{"formula": "gallium zinc oxide (amorphous, 2 Ga per 1 Zn)", "case": "O atom (bonded to 2 Ga; 2.21 Å from the defect) at an O vacancy (charge +2; the missing O was bonded to 2 Ga and 1 Zn; nearest metals Zn at 2.2 Å, Ga at 2.7 Å, Ga at 3.3 Å, Ga at 3.5 Å and Zn at 3.5 Å)", "xc": "HSE06 on r2SCAN geometries", "remark": "such values missed their lab check; a learned potential made the glass", "NQCC C_Q for ¹⁷O [MHz]": 4.97}
{"formula": "β-Si3N4(0001) with 6.0 NH2/nm² and 6.0 NH/nm²", "case": "band of the N-N stretch of NH2 bonded to N (one mode per cell) at the reacting site after the step N-MoF5* + N2H4 → N-MoF4(NHNH2)* + HF (earlier: MoF6 binds at N-H and loses F as HF; one surface proton had also moved), 1.5 nm² cell", "xc": "rev-vdW-DF2", "remark": "such values missed their lab check in r2SCAN+rVV10; the product may have lower forms", "vibrational frequency in the harmonic approximation [1/cm]": 1173}
{"formula": "(101) surface of α-cristobalite SiO2 with a single-silanol density of 4.9 nm⁻²", "case": "C atom (in C4H12NOSi; bonded to 3 H and N; one of 2 alike) of the adsorbed product of the step O-SiMe2(NMe2)* + N2O → O-SiMe(NMe2)(OMe)* + N2 (earlier: SiMe2(NMe2)2 binds at O-H and loses NMe2 as HNMe2), coverage 0.61 per nm²", "xc": "r2SCAN ΔSCF on r2SCAN+rVV10 geometries", "remark": "not checked against measurements; the product may have lower forms", "C 1s core-electron binding energy shift (ΔCEBE) from C with 3 H and one N as bonded neighbors in an isolated Me2Si(NMe2)2 molecule [eV]": 0.32}
{"formula": "F diffusion along the Mo Σ13(431)[-111] symmetric tilt GB (bcc)", "xc": "PBEsol", "remark": "the same calculation in r2SCAN missed its lab check", "interstitial F migration energy along [-111] [eV]": 0.65, "interstitial F migration energy along [2-57] [eV]": 1.81}